Computed values

| Crystal | Symmetry | Theory | Mean distance from the Hg site to its 4 nearest neighbours [Å] |
|---|---|---|---|
| Hg5PbS3Se3 | #8 | r²SCAN | 2.648 |
| Hg3MgS3Se | #6 | PBE | 2.620 |
| magnesium cadmium mercury telluride MgCd2HgTe4 | #8 | PBE | 2.882 |
| barium mercury oxide Ba2HgO3 | #15 | PBEsol | 2.248 |